First-principles data

At the r²SCAN level, a Ga atom (neighbours O at 1.81, 1.85 and 1.89 Å; H at 1.60 Å; nearest metal Ga at 3.18 Å; 1.6 Å from the defect) at an O vacancy holding two H (charge +2; as one H on metal and a hydroxyl; the missing O was bonded to 1 In, 1 Ga and 1 Zn; nearest metals Ga at 1.8 Å, In at 2.4 Å, Zn at 2.5 Å, Zn at 3.0 Å and Ga at 3.6 Å) in InGaZnO4 in the amorphous phase (remark: such values missed their lab check; a learned potential made the glass) shows a gallium-71 quadrupolar coupling C_Q of 12.9 MHz and a quadrupole asymmetry parameter η of 0.54. At the r²SCAN level, a Ga atom (bonded to 5 O at 1.87 to 2.14 Å) in amorphous Ga2O3 (defect-free, quenched sample 3) (remark: such values missed their lab check; a learned potential made the glass) shows a gallium-71 quadrupolar coupling C_Q of -17.5 MHz and a quadrupole asymmetry parameter η of 0.34. At the LAK on r²SCAN geometries level, a Ga atom (bonded to 4 O; 3.73 Å from the defect) at an O vacancy (charge 0; the missing O was bonded to 3 Ga; nearest metals Ga at 1.5 Å, Ga at 1.9 Å, Ga at 2.5 Å, Ga at 3.1 Å and Ga at 3.5 Å) in amorphous gallium zinc oxide with an atomic Ga:Zn ratio of 5:1 (remark: such values missed their lab check; a learned potential made the glass) shows a gallium-71 quadrupolar coupling C_Q of -4.7 MHz. At the r²SCAN level, a Ga atom (bonded to 4 O at 1.81 to 1.89 Å) (the higher in coupling of 2 such) in amorphous InGaZnO_x (In/Ga/Zn molar ratio 1/3/2) (defect-free quenched configuration #4) (remark: such values missed their lab check; a learned potential made the glass) shows a gallium-71 quadrupolar coupling C_Q of 19.3 MHz and a quadrupole asymmetry parameter η of 0.80.